We ran harmonic transition-state theory on rev-vdW-DF2 on SiCl3CH3(ads) → CH3(ads) + SiCl3(ads) on Mo(110) (remark: this method missed its lab check on barriers; the path may rise further; only an estimate, as no saddle converged; further bonds break past the saddle) and found that its log10 of the forward rate constant in s⁻¹ (200 °C) is 10.7, its log10 of the forward rate constant in s⁻¹ (300 °C) is 10.9, its log10 of the forward rate constant in s⁻¹ (400 °C) is 11.1, its log10 of the backward rate constant in s⁻¹ (300 °C, per site at unit coverages) is -3.2 and its log10 of the reaction probability per collision from the gas (300 °C) is -0.1.
When the reaction Ru(C6H6)(chd)* → Ru(chd)* + C6H6* on Ru(10-15) (chd: 1,3-cyclohexadiene) is calculated with harmonic transition-state theory on r2SCAN+rVV10//rev-vdW-DF2 (remark: the same calculation in rev-vdW-DF2 missed its lab check on barriers; no saddle, as the path falls straight to the products), the log10 of the forward rate constant in s⁻¹ (200 °C) is 11.1, the log10 of the forward rate constant in s⁻¹ (300 °C) is 11.5, the log10 of the forward rate constant in s⁻¹ (400 °C) is 11.8, the log10 of the backward rate constant in s⁻¹ (300 °C, per site at unit coverages) is -6.4 and the log10 of the reaction probability per collision from the gas (300 °C) is 0.0.